r²SCAN+U shifted to the HSE06 gap run on monoclinic Li4Co5SnO12 in C2/m, monoclinic finished: E_onset (direct absorption, α = 1/μm) = 2.81 eV, theoretical absorption onset relative to the band gap = 0.00 eV, E_onset (direct absorption, α = 10/μm) = 3.00 eV, optical absorption coefficient for vertical transitions at a wavelength of 589 nm = 0.00 per μm, η_max of an ideal 0.5 μm thick solar cell (direct transitions only) = 7.0 %